Calculated properties

r2SCAN predicts that diffusion of the N vacancy along the (10-11) twin boundary in WC-type TaN (remark: not checked against measurements) has a segregation energy relative to the same defect in bulk TaN (negative = favourable) of -1.36 eV.